Computed values

Q: What does r2SCAN+rVV10 shifted to the HSE06 gap give for trigonal Ag1 Br6 Pu1 Rb1 (space group P-31c)?
A: The static index of refraction (electronic only) is 1.92, the optical dielectric constant is 3.70, the index of refraction at 589 nm is 1.79, the long-wavelength Δn is 0.145, the optical anisotropy Δn (589 nm) is 0.127 and the threshold energy for direct absorption of 1 per micrometer is 1.46 eV.

Q: What does r2SCAN give for LaCuSb (space group P63/mmc)?
A: The formation energy is -0.93 eV per atom.

Task: estimate the r2SCAN result for Mn5Si (space group Amm2).
Answer: magnetic polarization J 0.31 T and spin polarization of the density of states at the Fermi level -8 %

Q: What does r2SCAN+rVV10 give for rhombohedral C2 Ca1 Li2 O6 (space group R-3)?
A: The in-plane electron effective mass m*ab is 2.5 m0 and the electron effective mass along c is 2.1 m0.

Task: estimate the r2SCAN+rVV10 result for Cd2SnGeAs4 (space group I-4).
Answer: average Bader charge of Cd 0.55 e, average Bader charge of Sn 0.83 e, average Bader charge of Ge 0.56 e and average Bader charge of As -0.62 e

Task: estimate the r2SCAN result for ruthenium-99 Mössbauer spectra of cubic Ru1 Ta2 V1 (space group Fm-3m).
Answer: isomeric shift of ruthenium referred to Ru metal 0.15 mm/s and Ru quadrupole coupling constant 0.00 mm/s

Task: estimate the r2SCAN result for orthorhombic Hf2 S4 Sr1 (space group Cmcm).
Answer: volume per atom 21.1 A^3/atom

Q: What does r2SCAN give for Zr3ZnN (space group Cmcm)?
A: The C_abs/V of a small sphere in water (400–700 nm) is 18 μm²/μm³ and the C_abs/V of a small sphere in water (700–1350 nm) is 5.4 μm²/μm³.